Computed values

Compound; System; Method; Remark; Computed centroid of the majority-spin Mo d-derived in-gap level, measured from the valence band maximum [eV]; Computed bottom of the majority-spin Mo d level in the gap, above the valence band edge [eV]; Computed top of the majority-spin Mo d level in the gap above the valence band edge [eV]; Filling of the majority-spin Mo d level in the gap [%]; Fraction on Mo of the majority-spin Mo d level in the gap [%]
α-Ga2O3 (R-3c) doped with Mo on 6.25% of the Ga sites (2.6×10²¹ cm⁻³); periodic array of neutral dopants, at the undoped r2SCAN lattice, no spin-orbit coupling; TASK on r²SCAN geometries; not checked against measurements; 3.01; 2.95; 3.12; 100; 79
In2O3 (Ia-3) with Mo on 3.12% of the In sites (9.5×10²⁰ cm⁻³); periodic array of neutral dopants, site beside 6 O, at the undoped r2SCAN lattice, site symmetry -3, no spin-orbit coupling; HSE06 on r²SCAN geometries; "not checked against measurements; another form is close in energy, and other methods may prefer it"; 2.43; 2.35; 2.47; 100; 78